{"compound": "gaseous In(NMe3)", "system": "name: (trimethylamine)indium", "method": "r2SCAN-D4//ωB97X-D3(BJ)", "remark": "not checked against measurements; more diffuse functions might bind the anion more; the ion is at best metastable", "anion vertical electron detachment energy (VEDE) [eV]": 0.23}